Simulation summary

When aluminum replacing silicon in orthorhombic MoIrSi in Pnma (1 in 8) is calculated with MACE-MPA-0 (machine-learned potential), the substitution energy is 0.73 eV.